According to HSE06+D3, Hf2SnSSe5 in P3m1, No. 156 (+1% biaxial strain parallel to (0001)) has a calculated smallest valence-to-conduction band gap at the same k-point of 1.871 eV, a directionally averaged hole effective mass (harmonic mean) of 0.297 m0, a strain-induced change in total energy of 2.622 meV per atom and an average in-plane stress (tensile positive) of 1.401 GPa.
According to PBEsol, GdYO4 in C2/m (C2/m order with 64% unlike pairs) has a density ρ of 6.656 g/cm^3, a nearest-neighbor distance averaged over all atoms of 1.989 Å, a lattice parameter a of 13.29 Å, a lattice constant b of 3.814 Å, a unit-cell parameter c of 6.594 Å and a ∠(a, c) of the conventional cell of 112.2 degrees.
According to revTPSS, Ta2MoOs intermetallic in Fm-3m, No. 225 has an electronic density of states near the Fermi level (within about 0.2 eV) of 0.265 states/eV per atom and a Fermi velocity averaged over the Fermi surface of 5.072 10⁵ m/s.
At the PBEsol level, TiWMoCo intermetallic in Imm2, No. 44 (ε_[010] = +1%, uniaxial) shows a first-shell W bond distance (max.) of 3.111 Å and a mean strain normal to the load axis of -0.330 %.
At the TM level, Zr3TaSe8 (zirconium tantalum selenide) in R-3m, No. 166 (remark: doubtful: it includes the strain energy of another functional's geometry) shows a heat of formation of -1.22 eV/atom.
At the PBEsol level, TaW2Ti4Mo2 in C2/m shows an electronic density of states near the Fermi level (within about 0.2 eV) of 1.207 states/eV per atom.
According to rVV10, hR24-WB3 (remark: doubtful: it includes the strain energy of another functional's geometry) has a heat of formation of -0.26 eV/atom.
According to PBEsol, ordered Sr0.5Ca0.5N2 in C2, No. 5 (at a pressure of 6 GPa) has a mean atomic volume of 12.7 Å³ per atom.
At the PBEsol level, Mn2Ni4PtPd intermetallic in Pmmm, No. 47 shows a mean atomic volume of 12.1 Å³ per atom.
At the AM05 level, In3Sb2As in I4/mmm, No. 139 (ε_[110] = -0.8%, uniaxial) shows an electronic density of states near the Fermi level (within about 0.2 eV) of 0.572 states/eV per atom.
At the r2SCAN+rVV10 level, C6H8B2Se4 in P-1 shows a directionally averaged hole effective mass (harmonic mean) of 3.699 m0.
According to TASK, K2NiF4-type Ca2GeO4 has a calculated bandgap of 4.97 eV.
According to BEEF-vdW, Ba6NiAg intermetallic in P-31c, No. 163 has a mean atomic volume of 52.5 Å³ per atom.
According to r²SCAN, YbHg2P2 (ytterbium mercury phosphide) in P-3m1, No. 164 has an elastic constant C44 of 17.05 GPa, a ν_VRH of 0.322, a polycrystalline P-wave velocity of 3.199 km s⁻¹, a transverse acoustic velocity v_T in polycrystalline form of 1.641 km s⁻¹ and an elastic-constant Debye temperature T_D of 194.6 K.
According to HISS, C5H5BrClN in Pca21 (at 1.5 GPa) (remark: doubtful) has a directionally averaged hole effective mass (harmonic mean) of 3.450 m0.
At the GFN1-xTB (tight binding) level, ordered Ga0.8Al0.2P in R3m, No. 160 (+1.6% biaxial strain parallel to (0001)) shows a mean atomic volume of 22.8 Å³ per atom.
At the rVV10 level, UCo6Ge6 (uranium cobalt germanide) in P6/mmm, No. 191 shows an electronic density of states near the Fermi level (within about 0.4 eV) of 0.972 states/eV per atom, an electron spin polarization in an energy window around E_F of 22.02 % and a largest atomic spin magnetic moment of 1.733 μB.
At the r²SCAN level, Ag2SnSbSe4 in P2/m, No. 10 (-2.4% biaxial strain parallel to (001)) shows a mean atomic volume of 22.9 Å³ per atom.
At the GLLB-SC level, SrCd2Br6 (strontium cadmium bromide) in C2/m, No. 12 shows a calculated bandgap of 4.34 eV.
At the TASK level, Cs2HfClBr5 in I4mm (remark: doubtful) shows a directionally averaged hole effective mass (harmonic mean) of 1.765 m0.
At the PET-OMat-S (machine-learned potential) level, Ta4Pd4AgAu3 intermetallic in C2, No. 5 shows a Hill-averaged shear modulus G_H of 69.11 GPa, a Hill Young's modulus E_H of 184.1 GPa, a ν_VRH of 0.332, a polycrystalline P-wave velocity of 4.214 km s⁻¹, a transverse acoustic velocity v_T in polycrystalline form of 2.114 km s⁻¹ and an elastic-constant Debye temperature T_D of 277.1 K.
According to HSE06, C3Si in Pmma, No. 51 has a mean atomic volume of 7.9 Å³ per atom.
According to r²SCAN, HfAgF6 in P4/mmm (P4/mmm order with 67% unlike pairs) has a calculated bandgap of 0.00 eV.
According to PBEsol, HfTi3C3Si in R3m, No. 160 (ε_[0001] = +0.5%, uniaxial) has an electronic density of states near the Fermi level (within about 0.2 eV) of 0.292 states/eV per atom, a strain-induced change in total energy of 0.311 meV per atom and a σ_uniaxial (tensile > 0) of 1.565 GPa.